- Cd3CTe (space group Pmmm): GGA-PBE DOS within ~0.2 eV of E_F 0.243 states/eV per atom
- WZrSe4, 2D sheet: GGA-PBEsol DOS within ~0.2 eV of E_F 0.504 states/eV per atom